Task: estimate the LDA result for CaO [Cmcm].
Answer: formation energy -3.27 eV per atom
Measurements on CaO (rock salt, Fm-3m) find a formation enthalpy of -151.7 kcal/mol.

Q: What does HSE06 give for Al5N2AsSb2 [Cm]?
A: The density of states within about 0.2 eV of the Fermi level is 0.088 states/eV per atom.